| compound | space group | system | functional | remark | result |
|---|---|---|---|---|---|
| Zr<sub>3</sub>Ti<sub>5</sub>N<sub>4</sub> | Amm2 | neutral N vacancy (next to 4 Ti and 2 Zr), 24-atom host supercell, chemical potentials taken from the elemental phases | GGA-PBEsol | - | defect formation energy 4.42 eV |
| PbHfS<sub>3</sub>(010) surface | Pnma | 5.7 Å thick | GGA-PBE | - | surface energy γ 0.49 J/m^2 |
| AgCuAl<sub>2</sub>O<sub>4</sub> | P-6m2 | - | vdW-DF-cx | doubtful | hole effective mass (harmonic mean over directions) 7.944 m_e |
| SnGeSe<sub>2</sub> | Pmc2<sub>1</sub> | two-dimensional crystal, 2-layer stack | HSE06@PBE | doubtful | EA 3.76 eV |